When Li on Sr's site in cubic SrTiO3 (Pm-3m) is calculated with DD-RSH-CAM, the closest lithium–oxygen distance, charge state +1 is 1.94 Å, the Li displacement from the ideal lattice site, charge state +1 is 0.82 Å, the closest lithium–oxygen distance, charge state -1 is 2.05 Å and the Li displacement from the ideal lattice site, charge state -1 is 1.15 Å.
We ran DD-RSH-CAM on interstitial lithium in zircon (ZrSiO4) and found that its closest lithium–oxygen distance, charge state +1 is 1.81 Å and its closest lithium–oxygen distance, charge state 0 is 1.82 Å.
We ran DD-RSH-CAM on a lithium-for-hafnium substitution in ferroelectric orthorhombic hafnium dioxide and found that its closest lithium–oxygen distance, charge state -3 is 2.00 Å and its Li displacement from the ideal lattice site, charge state -3 is 0.33 Å.
We ran DD-RSH-CAM on Li on In's site in ZnInGaO4 (R3m) (remark: this charge state isn't settled) and found that its closest lithium–oxygen distance, charge state +2 is 1.84 Å, its Li displacement from the ideal lattice site, charge state +2 is 0.77 Å, its closest lithium–oxygen distance, charge state +1 is 1.90 Å, its Li displacement from the ideal lattice site, charge state +1 is 0.58 Å, its closest lithium–oxygen distance, charge state -1 is 1.95 Å and its Li displacement from the ideal lattice site, charge state -1 is 0.36 Å.
We ran HSE06 on a lithium-for-silicon substitution in quartz (silicon dioxide) (No. 154) (remark: this charge state isn't settled) and found that its closest lithium–oxygen distance, charge state -1 is 1.73 Å, its Li displacement from the ideal lattice site, charge state -1 is 0.71 Å, its closest lithium–oxygen distance, charge state -2 is 1.78 Å, its Li displacement from the ideal lattice site, charge state -2 is 0.43 Å, its closest lithium–oxygen distance, charge state -3 is 1.87 Å and its Li displacement from the ideal lattice site, charge state -3 is 0.22 Å.
When interstitial lithium in α-gallia is calculated with HSE06, the closest lithium–oxygen distance, charge state +1 is 1.99 Å.